DFT results

Calculations on Se-site I (I$_{Se}$) (site 2 of 3) in InGa$_{3}$TeSe$_{3}$ (space group No. 156) (1-in-12 replacement) with PBEsol+D3(BJ) yield a calculated energy gap between occupied and unoccupied states of 0.000 eV.
Calculations on a neutral native Ba interstitial (Ba$_{i}$) in Ba$_{4}$NiSbO$_{8}$ (space group No. 65) (28 atoms per supercell) with LDA+U yield a total magnetic moment per cell of 4 Bohr magnetons and a largest single-site spin moment (m$_{max}$) of 1.673 Bohr magnetons.